Calculated properties

[r²SCAN] cubic MgPdRhSn (space group F-43m): colour CIELAB (L*) = 69, colour CIELAB (a*) = -1, colour CIELAB (b*) = 10, colour CIELAB (C*) = 10